First-principles data

With GGA-PBEsol, we obtain for the band of the antisymmetric C-H stretch of CH3 bonded to Si (6 modes per cell) at the reacting site after the step O-H* + SiMe3(NMe2) → O-SiMe3* + HNMe2 on α-quartz SiO2(0001) with 9.7 geminal silanols per nm² (1.4 nm² cell) (remark: not checked against measurements; the product may have lower forms) an infrared band strength per cell for out-of-plane polarisation of 6.1 km/mol. With rev-vdW-DF2, we obtain for the band of the symmetric C-H stretch of CH3 bonded to C (one mode per cell) at the reacting site after the step N-H* + Si(nPr)(OMe)3 → N-Si(nPr)(OMe)2* + MeOH on (0001)-oriented β-Si3N4 with 6.0 NH2 and 6.0 NH surface species per nm² (A_cell = 1.5 nm²) (remark: not checked against measurements; the product may have lower forms) an infrared band strength per cell for out-of-plane polarisation of 2.0 km/mol. Calculations on the band of the Ge-Si stretch of Si bonded to three Cl and Ge (mixed with the symmetric Si-Cl stretch of Cl bonded to Si; skeletal bend at Si bonded to three Cl and Ge; one mode per cell) at the reacting site after the step SiCl2(g) + Cl* → SiCl3* (at a surface Ge atom next to Si) on Cl-covered Si(001)-2×1 (2.4 nm² cell) with GGA-PBEsol (remark: not checked against measurements; the product may have lower forms; rough, from few k-points) yield an absolute IR intensity A per cell (E ∥ surface, both directions summed) of 3.3 km/mol. With GGA-PBEsol, we obtain for the band of the Ge-N stretch of N bonded to two C and Ge (one mode per cell) at the reacting site after the step Hf(NMe2)4 → Hf(NMe2)3* + NMe2* on Ge(100)-p(2×2) (clean, buckled dimers) (A_cell = 1.3 nm²) (remark: not checked against measurements; another conformer than in r2SCAN+rVV10; the product may have lower forms) an infrared band strength per cell for out-of-plane polarisation of 0.1 km/mol. With rev-vdW-DF2, we obtain for the band of the Hf-O stretch of OH bonded to two Hf (mixed with the bend of OH bonded to two Hf; one mode per cell) at the reacting site after the step (O)2HfCl2* + H2O → (O)2HfCl(OH)* + HCl (earlier: HfCl4 binds at O-H and loses Cl as HCl, then the grafted group loses Cl as HCl to another O-H) on hydroxyl-terminated monoclinic HfO2(-111) with 2.3 terminal and 2.3 bridged OH per nm² (A_cell = 1.3 nm²) (remark: not checked against measurements; the product may have lower forms) an infrared band strength per cell for out-of-plane polarisation of 63 km/mol. Calculations on the band of the symmetric Mo-F stretch of F bonded to Ir and Mo (mixed with the skeletal bend at Mo bonded to five F and Ir; the higher in wavenumber of 2 such; one mode per cell) at the reacting site after the step MoF6 → MoF5* + F* on bare Ir(111) (1.0 nm² cell) with r²SCAN+rVV10 (remark: not checked against measurements; the product may have lower forms) yield an infrared band strength per cell for out-of-plane polarisation of 2.5 km/mol. Calculations on the band of the symmetric Ga-C stretch of CH3 bonded to Ga (one mode per cell) at the reacting site before the step O-GaMe2* + H2O → O-GaMe(OH)* + CH4 (earlier: GaMe3 binds at O-H and loses Me as CH4) on amorphous InGaZnO4 with 6.9 OH per nm² (1.2 nm² cell) with rev-vdW-DF2 (remark: not checked against measurements; one small patch, and a learned potential made the glass) yield an infrared band strength per cell for out-of-plane polarisation of 13 km/mol.